Calculated properties

When a (10-11)-oriented ScLa15Ba8O32 surface (R-3m, rhombohedral) is calculated with r2SCAN, the surface energy is 0.7 J/m2. When a (11-21)-oriented In3Ir2Ti3 surface (P-62m, hexagonal) is calculated with r2SCAN, the surface energy is 1.6 J/m2. When a (114)-oriented Al2ZnTe4 surface (I-42m, tetragonal) is calculated with r²SCAN+rVV10, the surface energy is 0.5 J/m2. We ran r2SCAN on a (001)-oriented Ta8ScLa7O8N16 surface (P1, triclinic) and found that its surface energy is 1.5 J/m2.